First-principles data

r2SCAN gives ordered Hf0.5Zr0.5V3Ge2 (space group Amm2) a formation energy of -0.50 eV/atom.